Calculated properties

compound & space group & functional & energy width ΔE of the hyperbolic window [eV] & mean imaginary part of the interband dielectric function from 800 to 2500 nm \\
\hline
SrPd & Cmcm, No. 63 & r²SCAN & 0.00 & 27 \\
ScAl$_2$ & P6$_3$/mmc, No. 194 & r²SCAN & 0.00 & 36 \\
TiAuZn & P6$_3$/mmc, No. 194 & r²SCAN & 0.00 & 41 \\
Ca$_5$Mg$_2$In & Pbam, No. 55 & r²SCAN & 0.00 & 38 \\